[r²SCAN] low-density a-InGaZnO4 model with ρ = 5.24 g·cm⁻³, In atom (bonded to 5 O; 3.91 Å from the defect) at interstitial H (charge -1; as H on metal; nearest metals Zn at 1.8 Å, In at 1.9 Å, In at 2.8 Å, Ga at 2.8 Å and In at 3.1 Å) (remark: such values missed their lab check, which had only other elements; a learned potential made the glass; usually not the lowest form at this charge): quadrupole coupling constant C_Q of ¹¹⁵In = 259 MHz, quadrupolar asymmetry parameter η_Q = 0.28